Compound	Symmetry	Theory	Result
C7H8MnN4O3	P-1	r²SCAN+rVV10	average Bader volume of Mn 10.1 Å^3; average Bader volume of C 9.3 Å^3; average Bader volume of O 15.8 Å^3; average Bader volume of N 13.2 Å^3; average Bader volume of H 4.4 Å^3
Al<sub>4</sub>Au<sub>3</sub>Cu<sub>7</sub>	#12	DFT-r2SCAN	average Bader volume of Cu 13.7 Å^3; average Bader volume of Au 22.3 Å^3; average Bader volume of Al 7.6 Å^3
Fe<sub>3</sub>ZnCa<sub>4</sub>Si<sub>8</sub>O<sub>24</sub>	#3	r²SCAN+U	average Bader volume of Ca 11.7 Å^3; average Bader volume of Zn 8.6 Å^3; average Bader volume of Fe 9.2 Å^3; average Bader volume of Si 2.8 Å^3; average Bader volume of O 14.4 Å^3
Zr3Ga7	C2/m	DFT-r2SCAN	average Bader volume of Zr 15.3 Å^3; average Bader volume of Ga 18.4 Å^3
Al<sub>4</sub>Mg<sub>2</sub>Sr<sub>3</sub>	#12	DFT-r2SCAN	average Bader volume of Sr 22.0 Å^3; average Bader volume of Mg 11.9 Å^3; average Bader volume of Al 42.4 Å^3
tetragonal Fe<sub>4</sub>Ge<sub>2</sub>Tm	P4<sub>2</sub>/mnm	DFT-r2SCAN	average Bader volume of Tm 15.4 Å^3; average Bader volume of Fe 13.0 Å^3; average Bader volume of Ge 18.5 Å^3
TiFe<sub>2</sub>Si	#225	DFT-r2SCAN	average Bader volume of Fe 12.0 Å^3; average Bader volume of Ti 8.4 Å^3; average Bader volume of Si 12.6 Å^3
PbNaBrF<sub>2</sub>	#99	DFT-r2SCAN	average Bader volume of Na 9.2 Å^3; average Bader volume of Pb 22.6 Å^3; average Bader volume of Br 41.0 Å^3; average Bader volume of F 16.1 Å^3
Ca2InRh3O8	R3m	DFT-r2SCAN	average Bader volume of Ca 11.9 Å^3; average Bader volume of In 16.2 Å^3; average Bader volume of Rh 12.6 Å^3; average Bader volume of O 12.6 Å^3
In<sub>4</sub>AtBr<sub>3</sub>	#65	r²SCAN+rVV10	average Bader volume of In 31.7 Å^3; average Bader volume of At 51.0 Å^3; average Bader volume of Br 39.3 Å^3
ZnHg<sub>2</sub>Se<sub>3</sub>	#9	r²SCAN+rVV10	average Bader volume of Hg 26.6 Å^3; average Bader volume of Zn 14.9 Å^3; average Bader volume of Se 30.4 Å^3
W<sub>3</sub>P<sub>8</sub>O<sub>29</sub>	#165	r²SCAN+rVV10	average Bader volume of W 8.6 Å^3; average Bader volume of P 3.1 Å^3; average Bader volume of O 16.2 Å^3